Simulation summary

wurtzite AlN with Zn on 8.33% of the cation sites and O on 8.33% of the anion sites, zero stress, single Al44Zn4N44O4 SQS, monodomain state
functional: DFT-LDA
remark: not checked against measurements
piezoelectric stress coefficient e33: 1.58 C/m2
piezoelectric stress coefficient e31: -0.61 C/m2
piezoelectric stress coefficient e15: -0.36 C/m2
clamped-film piezoelectric coefficient e31,f: -1.10 C/m2

amorphous SiO2 with 4.1 OH per nm², loss peak (mostly the Si-H stretch of SiH3 bonded to O) in the infrared difference spectrum (after less before, reacting groups only, field normal to the surface, 20 cm-1 line width) of the step O-H* + O-SiH3* → (O)2SiH2* + H2 (earlier: SiH3(NiPr2) binds at O-H and loses NiPr2 as HNiPr2), 1.5 nm² cell
functional: r²SCAN+rVV10
remark: such values missed their lab check in r2SCAN+rVV10; one small patch, and a learned potential made the glass; the product may have lower forms
harmonic frequency: 2211 cm^-1

gallium zinc oxide (amorphous, 5 Ga per 1 Zn), O atom (neighbours Ga at 1.84 Å (which has 5 O), Ga at 1.84 Å (4 O), Ga at 2.07 Å (4 O); 2.46 Å from the defect) at an O vacancy holding one H (charge -1; as H on metal; the missing O was bonded to 3 Ga; nearest metals Ga at 1.5 Å, Ga at 1.7 Å, Ga at 1.9 Å, Ga at 3.3 Å and Ga at 3.5 Å)
functional: LAK ΔSCF on r²SCAN geometries
remark: not checked against measurements; a learned potential made the glass; metals trap two of the electrons, and in HSE06 such forms are almost never as stable as charge +1; without the cell's charged background, about 0.2 eV higher per unit of positive charge
O 1s BE shift vs. mean O BE of the defect-free film: -0.36 eV

sulfur-doped P6₃mc GaN with 2.08% substitution on the nitrogen sublattice (9.2×10²⁰ dopant atoms/cm³), periodic dopants in the neutral charge state, lattice vectors of the r2SCAN-relaxed undoped host, spin-orbit effects omitted
functional: HSE06 on r²SCAN geometries
remark: not checked against measurements
Fermi energy measured from the bottom of the conduction band for rigid filling of the undoped host bands with as many electrons: 1.159 eV
Fermi-level density of states N(EF) for the same number of electrons in rigid host bands: 1.6e+21 per eV per cm³

SrAg2Ge2 [I4/mmm], (001) top surface, current in that plane and perpendicular to [100], single crystal with fully diffuse surfaces
functional: r²SCAN + a Boltzmann size-effect model
remark: not checked against measurements; its bulk resistivity comes from a calculation that missed its lab check
thin-film resistivity at 295 K and 5 nm thickness: 33.5 μΩ cm
thin-film resistivity at 295 K and 10 nm thickness: 25.3 μΩ cm
thin-film resistivity at 295 K and 20 nm thickness: 20.5 μΩ cm

gas-phase dissociative electron attachment e⁻ + Al(nBu)Cl2 → Al(nBu)Cl + Cl⁻
functional: PBE0-D3(BJ)//ωB97X-D3(BJ)
remark: not checked against measurements
thermodynamic energy threshold E_thr at 0 K: 1.48 eV

gas-phase reaction [AlCl2(SH)]2 → 2 AlCl2(SH)
functional: r²SCAN-D4//PBE0-D3(BJ)
remark: not checked against measurements
ΔH_diss at 298 K: 170.9 kJ mol⁻¹

HBr adsorbed on Al-terminated Al3Ta(110)
functional: detailed balance with unit sticking on r²SCAN+rVV10//rev-vdW-DF2
remark: the same calculation in rev-vdW-DF2 missed its lab check on binding energies
log10 of the desorption rate constant in s⁻¹ at 200 °C: 11.2
log10 of the desorption rate constant in s⁻¹ at 300 °C: 11.6
log10 of the desorption rate constant in s⁻¹ at 400 °C: 11.9

clean AlN(10-10) surface, Cl atom (bonded to Al of the surface) of reacted HCl (split into Cl (on Al) and H (on N)), surface coverage 1.08 nm⁻²
functional: r²SCAN ΔSCF on r²SCAN+rVV10 geometries
remark: not checked against measurements; other products may be lower
Cl 2p3/2 XPS chemical shift referenced to the Cl atom bonded to H in the free HCl molecule: -4.02 eV
initial-state component of the Cl 2p3/2 binding energy shift with respect to Cl bound to H in gaseous HCl: -1.73 eV
final-state contribution to the Cl 2p3/2 core-level shift relative to Cl bonded to H in gas-phase HCl: -2.29 eV

Si0.5Ge0.5(100)-(2×1) at 1 ML H coverage (one H on each dimer atom), band of the Ge-H stretch of GeH bonded to Ge and two Si (one mode per cell) at the reacting site before the step Si-H* + Hf(NMe2)4 → Si-Hf(NMe2)3* + HNMe2, slab model with a cell area of 1.2 nm²
functional: DFT (PBEsol)
remark: not checked against measurements; one random arrangement of the alloy; rough, from few k-points
in-plane IR intensity per cell (x + y): 28 km/mol

indium gallium oxide (amorphous, 3 In per 1 Ga), In atom (bonded to 4 O; 2.60 Å from the defect) at interstitial H (charge -1; as a hydroxyl; nearest metals In at 2.6 Å, In at 2.8 Å, In at 2.8 Å, In at 2.9 Å and Ga at 3.0 Å)
functional: LAK on r²SCAN geometries
remark: such values missed their lab check, which had only other elements; a learned potential made the glass; the structure isn't a minimum in HSE06; it may ionize in a larger cell; metals trap two of the electrons, and in HSE06 such forms are almost never as stable as charge +1; includes a lasting rearrangement of the glass
¹¹⁵In nuclear quadrupole coupling constant (C_Q): -252 MHz

SiO2 film on (1-100)-oriented 4H-SiC, Si atom (bonded to 4 C at 1.84 to 1.91 Å; 1.8 Å from the defect's centre; 1.1 Å into the 4H-SiC from the interface) at a C dangling bond (backed by three Si) (charge 0; spin moment 1 μB; 1.4 Å into the 4H-SiC from the interface) in a stack
functional: HSE06 ΔSCF
remark: atoms' shifts narrowly missed their lab check; one small model of the interface; the mean of any spin-split line; the frozen core made Si's shifts 12% too large in test molecules
XPS binding-energy shift of Si 2p from the same atom's defect-free value: -0.05 eV